We ran r²SCAN on Cd4SiS6 [Cc] and found that its elastic constant (C46) is 0.1 GPa.